Simulation summary

Pb2ZrNbO6 (space group Fm-3m, #225), +0.8% isotropic strain within the (001) plane / PET-MAD-S 1.6 (machine-learned potential) / energy relative to the unstrained structure: 2.026 meV/atom / average in-plane stress (tensile positive): 2.871 GPa
NaMo6Se8 (space group R-3, #148), +2% isotropic strain within the (10-10) plane / MACE-MPA-0 (machine-learned potential) / energy relative to the unstrained structure: 3.609 meV/atom / average in-plane stress (tensile positive): 1.294 GPa
rock-salt TiN (space group Fm-3m), +0.75% biaxial strain in the (001) plane / PET-OMat-S (machine-learned potential) / energy relative to the unstrained structure: 2.004 meV/atom / average in-plane stress (tensile positive): 4.308 GPa
WNbO4 (space group Cmmm, #65), +1.5% isotropic strain within the (001) plane / PET-MAD-S 1.6 (machine-learned potential) / energy relative to the unstrained structure: 9.103 meV/atom / average in-plane stress (tensile positive): 8.426 GPa
ordered Sc0.5In0.5N (space group R-3m, #166), +1.2% isotropic strain within the (0001) plane / DFT-PBEsol / energy relative to the unstrained structure: 4.378 meV/atom / average in-plane stress (tensile positive): 5.036 GPa
Mo3ReS8 (space group P-6m2, #187), +2% isotropic strain within the (0001) plane / PBE+D3(BJ) / energy relative to the unstrained structure: 7.311 meV/atom / average in-plane stress (tensile positive): 3.846 GPa
Au4AgIn2Sn (space group Pmm2, #25), -1.5% axial strain in the [100] direction / PET-OMAD-S (machine-learned potential) / energy relative to the unstrained structure: 0.356 meV/atom / σ_uniaxial (tensile > 0): -0.406 GPa
HfSnGe2O8 (space group Cmm2), +2.25% biaxial strain in the (001) plane / LAK / energy relative to the unstrained structure: 11.34 meV/atom / average in-plane stress (tensile positive): 7.389 GPa
ordered Mg0.5Zn0.5O (space group R-3m, #166), +1% axial strain in the [11-20] direction / PBEsol+D3 / energy relative to the unstrained structure: 0.737 meV/atom / σ_uniaxial (tensile > 0): 2.422 GPa
indium sulfide (space group R-3m, #166), +2% axial strain in the [1-100] direction / DFT (LDA) / energy relative to the unstrained structure: 2.636 meV/atom / σ_uniaxial (tensile > 0): 1.970 GPa
Fe2Co7Ni (space group P3m1, #156), (0001)-plane biaxial strain: +4.5%, cell clamped out of plane / SevenNet-l3i5 (machine-learned potential) / energy relative to the unstrained structure: 46.81 meV/atom / average in-plane stress (tensile positive): 11.06 GPa
gamma-titanium aluminide (space group P4/mmm, #123), +1.2% isotropic strain within the (100) plane / MACE-MPA-0 (machine-learned potential) / energy relative to the unstrained structure: 3.595 meV/atom / average in-plane stress (tensile positive): 2.929 GPa
zinc-blende CdTe (space group F-43m), -1.2% uniaxial strain along [111] / PET-OMAD-S (machine-learned potential) / energy relative to the unstrained structure: 0.781 meV/atom / σ_uniaxial (tensile > 0): -0.599 GPa
Bi2RuFeO6 (space group R3, #146), -1% isotropic strain within the (0001) plane / PET-OMat-S (machine-learned potential) / energy relative to the unstrained structure: 1.792 meV/atom / average in-plane stress (tensile positive): -2.145 GPa
Co3NiSi8 (space group Cmmm, #65), -3% isotropic strain within the (001) plane / GFN1-xTB (tight binding) / energy relative to the unstrained structure: 17.60 meV/atom / average in-plane stress (tensile positive): -7.739 GPa
diniobium carbide (space group P-3m1, #164), -0.5% isotropic strain within the (0001) plane / MACE-MPA-0 (machine-learned potential) / energy relative to the unstrained structure: 0.983 meV/atom / average in-plane stress (tensile positive): -2.263 GPa